Q: What does DFT (r2SCAN) give for a FeIr4(101) slab (No. 87) (terminated by half a layer of Fe over Ir)?
A: The tensile surface stress averaged over directions is 1.6 N/m.

Task: estimate the DFT (r2SCAN) result for a Zr4O(10-11) slab (No. 148) (terminated by half a layer of O over Zr, Zr, Zr and O).
Answer: tensile surface stress averaged over directions 1.6 N/m

Q: What does DFT (r2SCAN) give for the (100) surface of WP2 (Cmc21) (ending in half a plane of WP2 over WP2)?
A: The tensile surface stress averaged over directions is 1.8 N/m.

Task: estimate the DFT (r2SCAN) result for a MgNb2S4(010) slab (No. 58) (terminated by half a layer of Mg over 2 S).
Answer: tensile surface stress averaged over directions 0.0 N/m

Task: estimate the DFT (r2SCAN) result for a cubic perovskite lanthanum titanium trioxide(310) slab (terminated by half a layer of O over LaTiO).
Answer: tensile surface stress averaged over directions 1.4 N/m

Q: What does DFT (r2SCAN) give for a rhombohedral barium bismuthate(11-20) slab (No. 148) (terminated by O over O and O)?
A: The tensile surface stress averaged over directions is 0.0 N/m.

Q: What does DFT (r2SCAN) give for a Ca2Bi2O2S3(20-1) slab (No. 12) (terminated by S over Bi)?
A: The tensile surface stress averaged over directions is 0.7 N/m.

Q: What does r²SCAN+rVV10 give for a Tb7FeI12(11-20) slab (No. 148) (terminated by I over I) (remark: 4f levels left out)?
A: The tensile surface stress averaged over directions is 0.0 N/m.

Task: estimate the DFT (r2SCAN) result for an AgZnScF6(10-10) slab (No. 163) (terminated by half a layer of Ag2F4 over ZnSc).
Answer: tensile surface stress averaged over directions 0.1 N/m

Task: estimate the DFT (r2SCAN) result for the (101) surface of YNiBC (P4/nmm) (ending in Y over Ni).
Answer: tensile surface stress averaged over directions 0.6 N/m

Task: estimate the r²SCAN+rVV10 result for a Cs2Ge2Se5(100) slab (No. 15) (terminated by Se over Se and Cs).
Answer: tensile surface stress averaged over directions 0.1 N/m

Task: estimate the DFT (r2SCAN) result for a CaAu2(101) slab (No. 74) (terminated by 2 Au over Ca).
Answer: tensile surface stress averaged over directions 1.0 N/m

Task: estimate the DFT (r2SCAN) result for a Ca13Rh2(10-3) slab (No. 2) (terminated by Ca13Rh2 over Ca13Rh2).
Answer: tensile surface stress averaged over directions 0.3 N/m

Task: estimate the DFT (r2SCAN) result for a Ni5Sb2(101) slab (No. 12) (terminated by Ni5Sb2 over Ni5Sb2).
Answer: tensile surface stress averaged over directions 2.5 N/m

Q: What does DFT (r2SCAN) give for a TiCoP(100) slab (No. 62) (terminated by Ti over Co)?
A: The tensile surface stress averaged over directions is -1.1 N/m.

Task: estimate the DFT (r2SCAN) result for a Hf2N2S(101) slab (No. 71) (terminated by Hf over N).
Answer: tensile surface stress averaged over directions 1.5 N/m

Q: What does DFT (r2SCAN) give for a tantalum dioxide(302) slab (No. 61) (terminated by Ta0.25O0.5 (out of TaO2) over Ta0.75O1.5 (out of TaO2) and TaO2)?
A: The tensile surface stress averaged over directions is -0.8 N/m.

Task: estimate the DFT (r2SCAN) result for a spinel CuV2S4(111) slab (terminated by half a layer of V over Cu).
Answer: tensile surface stress averaged over directions -0.4 N/m

Task: estimate the DFT (r2SCAN) result for a Zr9Pt11(101) slab (No. 87) (terminated by half a layer of Pt over Pt and Zr).
Answer: tensile surface stress averaged over directions 1.5 N/m

Task: estimate the DFT (r2SCAN) result for a CrB-type ZrAl(001) slab (No. 63) (terminated by ZrAl over ZrAl).
Answer: tensile surface stress averaged over directions 2.0 N/m

Task: estimate the DFT (r2SCAN) result for an YMnSi(103) slab (No. 129) (terminated by Si over Y (out of YMn), Mn (out of YMn) and Si).
Answer: tensile surface stress averaged over directions 0.8 N/m

Q: What does DFT (r2SCAN) give for a Co4Si(121) slab (No. 87) (terminated by Co4Si over Co4Si)?
A: The tensile surface stress averaged over directions is 3.8 N/m.

Task: estimate the DFT (r2SCAN) result for the (10-1) surface of WNi4P16 (C2/c) (ending in P over Ni and 3 P).
Answer: tensile surface stress averaged over directions 1.3 N/m

Task: estimate the DFT (r2SCAN) result for a Ta2S(100) slab (No. 57) (terminated by 2 S over Ta).
Answer: tensile surface stress averaged over directions 1.3 N/m